{"formula": "Ni3PdAl4", "sg": "R3, #146", "xc": "PBEsol+DMFT", "calculated Eg [eV]": 0.00}
{"formula": "RbKI2O6", "sg": "Pm", "case": "neutral O vacancy (3-fold site), 30-atom cell", "xc": "HSE06", "calculated largest gap near EF [eV]": 3.356, "calculated HOMO-LUMO energy gap ΔEHL [eV]": 3.356}